Simulation summary

At the r2SCAN+rVV10 level, a ferroelectric o-phase (Pca21) HfO₂ (001) layer between two grounded Ti-terminated TiN (111) contacts (8 cation planes thick, rock-salt TiN strained to fit the film, abrupt single-domain model, polarization counted from cubic fluorite, with 1 O added for each outermost cation at its top interface, at the bottom electrode) (remark: this method missed its lab check; includes any change in the interface's bonding) shows a change in electron barrier height on polarisation reversal (pointing away from the electrode minus towards it) of -0.19 eV and an effective screening length λ of -0.017 Å.
According to TASK on r2SCAN+rVV10 geometries, a ferroelectric o-phase (Pca21) Hf₀.₅Zr₀.₅O₂ (001) layer between two grounded O-terminated RuO₂ (100) contacts (8 cation planes thick, ordered alloy, rutile RuO2 strained to fit the film, abrupt single-domain model, polarization counted from cubic fluorite, with 1/2 H added for each outermost cation at its top interface, at the bottom electrode) (remark: the same calculation in r2SCAN+rVV10 missed its lab check; an electrode reconstructed; sensitive to spin; includes any change in the interface's bonding) has a change in electron barrier height on polarisation reversal (pointing away from the electrode minus towards it) of 1.75 eV.
According to RPBE on r2SCAN+rVV10 geometries, a ferroelectric o-phase (Pca21) Hf₀.₅Zr₀.₅O₂ (001) layer between two grounded O-terminated IrO₂ (100) contacts (8 cation planes thick, ordered alloy, rutile IrO2 strained to fit the film, abrupt single-domain model, polarization counted from cubic fluorite, with 1/2 O removed for each outermost cation at its top interface, at the bottom electrode) (remark: the same calculation in r2SCAN+rVV10 missed its lab check; an electrode reconstructed; includes any change in the interface's bonding) has a change in electron barrier height on polarisation reversal (pointing away from the electrode minus towards it) of 2.04 eV.
At the LDA on r2SCAN+rVV10 geometries level, t-PbZr₀.₅Ti₀.₅O₃(001) (space group P4mm) between Ir-terminated IrAl(001) electrodes in short circuit (16 cation planes thick, ending in (Zr,Ti)O2 below and PbO above, ordered alloy, CsCl-type IrAl strained to fit the film, abrupt single-domain model, at the top electrode) (remark: the same calculation in r2SCAN+rVV10 missed its lab check; the electrode is strained by up to 5.7%; sensitive to the k-mesh; carriers spilled into the film in r2SCAN+rVV10, so barriers and fields reflect a pinned band edge, not the interface; includes any change in the interface's bonding) shows a change in electron barrier height on polarisation reversal (pointing away from the electrode minus towards it) of 0.21 eV.
At the TASK on r2SCAN+rVV10 geometries level, a short-circuited Ru(0001)/wurtzite Al₀.₆₇Sc₀.₃₃N(0001)/Ru(0001) capacitor (8 cation planes thick, ordered alloy with zigzag chains of the rarer cation, hcp Ru strained to fit the film, abrupt single-domain model, with 2/3 N added for each outermost cation at its top interface, at the bottom electrode) (remark: the same calculation in r2SCAN+rVV10 missed its lab check; includes any change in the interface's bonding) shows a change in electron barrier height on polarisation reversal (pointing away from the electrode minus towards it) of -0.20 eV.
According to r2SCAN+rVV10, a shorted capacitor of polar (Pca21) Hf0.5Zr0.5O2 (001) between W(110) electrodes (8 cation planes thick, ordered alloy, bcc W strained to fit the film, abrupt single-domain model, polarization counted from cubic fluorite, with Mo in place of the metal of the electrode's first plane at its top interface, at the bottom electrode) (remark: this method missed its lab check; includes any change in the interface's bonding) has a change in electron barrier height on polarisation reversal (pointing away from the electrode minus towards it) of -0.52 eV and an effective screening length λ of -0.040 Å.
According to PBEsol on r2SCAN+rVV10 geometries, a shorted capacitor of wurtzite ZnO (0001) between N-ended MoN(0001) electrodes (8 cation planes thick, NiAs-type MoN strained to fit the film, abrupt single-domain model) (remark: the same calculation in r2SCAN+rVV10 missed its lab check; an electrode reconstructed; carriers spilled into the film in r2SCAN+rVV10, so barriers and fields reflect a pinned band edge, not the interface; includes any change in the interface's bonding) has a change in electron barrier height on polarisation reversal (pointing away from the electrode minus towards it) of 0.51 eV.
According to PBEsol with a finer k-mesh on r2SCAN+rVV10 geometries, a zero-bias MIM junction of FE ZrO₂(001) (Pca2_1) with Mo(110) on both sides (8 cation planes thick, bcc Mo strained to fit the film, abrupt single-domain model, polarization counted from cubic fluorite, with 1/2 O removed and 1/2 N added for each outermost cation at its top interface, at the bottom electrode) (remark: the same calculation in r2SCAN+rVV10 missed its lab check; includes any change in the interface's bonding) has a change in electron barrier height on polarisation reversal (pointing away from the electrode minus towards it) of -0.03 eV.
According to PBEsol with a finer k-mesh on r2SCAN+rVV10 geometries, a ferroelectric o-phase (Pca21) Hf₀.₅Zr₀.₅O₂ (001) layer between two grounded Ti-terminated TiN (111) contacts (8 cation planes thick, ordered alloy, rock-salt TiN strained to fit the film, single domain, polarization counted from cubic fluorite, with Ga in place of all the outermost cations and 1/2 O removed for each outermost cation at its top interface, at the top electrode) (remark: the same calculation in r2SCAN+rVV10 missed its lab check; an interface reacted; includes any change in the interface's bonding) has a change in electron barrier height on polarisation reversal (pointing away from the electrode minus towards it) of 0.55 eV.
At the PBEsol with a finer k-mesh on r2SCAN+rVV10 geometries level, the short-circuited Au/PbTiO₃/Au heterostructure (tetragonal P4mm film, all layers (001)-oriented) (N = 17 cation planes, PbO-ended film, epitaxially strained fcc Au electrodes, abrupt interfaces, one polar domain) (remark: the same calculation in r2SCAN+rVV10 missed its lab check; the electrode is strained by up to 5.7%; includes any change in the interface's bonding) shows a change in electron barrier height on polarisation reversal (pointing away from the electrode minus towards it) of 1.06 eV.
According to PBEsol on r2SCAN+rVV10 geometries, a shorted capacitor of wurtzite ZnO (0001) between Re(0001) electrodes (8 cation planes thick, hcp Re strained to fit the film, single domain) (remark: the same calculation in r2SCAN+rVV10 missed its lab check; an interface reacted; a band edge is near the Fermi level in r2SCAN+rVV10, so carriers may spill into the film; includes any change in the interface's bonding) has a change in electron barrier height on polarisation reversal (pointing away from the electrode minus towards it) of -0.71 eV.
At the LDA on r2SCAN+rVV10 geometries level, a wurtzite AlN(0001) film sandwiched between two Pt(111) electrodes under short-circuit boundary conditions (8 cation planes thick, fcc Pt strained to fit the film, single domain, with 1/3 O added for each outermost cation at its top interface, at the bottom electrode) (remark: the same calculation in r2SCAN+rVV10 missed its lab check; an electrode reconstructed; an interface reacted; includes any change in the interface's bonding) shows a change in electron barrier height on polarisation reversal (pointing away from the electrode minus towards it) of 0.02 eV.
At the PBEsol with a finer k-mesh on r2SCAN+rVV10 geometries level, a Pca2_1 Hf₀.₅Zr₀.₅O₂(001) ferroelectric capacitor with Rh(001) electrodes under short-circuit boundary conditions (8-cation-layer film, cation-ordered, fcc Rh electrodes strained to the film's lattice, monodomain, sharp interfaces, polarization referenced to the cubic fluorite phase) (remark: the same calculation in r2SCAN+rVV10 missed its lab check; the electrode is strained by up to 6.2%; an electrode reconstructed; includes any change in the interface's bonding) shows a change in electron barrier height on polarisation reversal (pointing away from the electrode minus towards it) of -0.65 eV.
At the LDA on r2SCAN+rVV10 geometries level, a zero-bias MIM junction of FE Hf₀.₅Zr₀.₅O₂(111) (Pca2_1) with Ru(0001) on both sides (6 cation planes thick, ordered alloy, hcp Ru strained to fit the film, abrupt single-domain model, polarization counted from cubic fluorite, with Zr in place of all the outermost cations at its top interface, at the bottom electrode) (remark: the same calculation in r2SCAN+rVV10 missed its lab check; includes any change in the interface's bonding) shows a change in electron barrier height on polarisation reversal (pointing away from the electrode minus towards it) of -0.17 eV.
According to PBEsol with a finer k-mesh on r2SCAN+rVV10 geometries, a wurtzite Ga₀.₆₇Sc₀.₃₃N(0001) film sandwiched between two Rh(111) electrodes under short-circuit boundary conditions (8 cation layers thick, ordered alloy with minority cations in zigzag chains, fcc Rh strained to match the film, abrupt interfaces, single domain) (remark: the same calculation in r2SCAN+rVV10 missed its lab check; includes any change in the interface's bonding) has a change in electron barrier height on polarisation reversal (pointing away from the electrode minus towards it) of -0.28 eV.
According to r2SCAN+rVV10, the TiN/Al₀.₆₇Sc₀.₃₃N/TiN stack in short circuit ((0001)-oriented wurtzite film, Ti-terminated (111) electrodes) (8 cation planes thick, ordered alloy with zigzag chains of the rarer cation, rock-salt TiN strained to fit the film, abrupt single-domain model, with Pt in place of the metal of the electrode's first plane at its top interface, at the top electrode) (remark: this method missed its lab check; the electrode is strained by up to 5.6%; an electrode reconstructed; includes any change in the interface's bonding) has a change in electron barrier height on polarisation reversal (pointing away from the electrode minus towards it) of -0.64 eV and an effective screening length λ of -0.025 Å.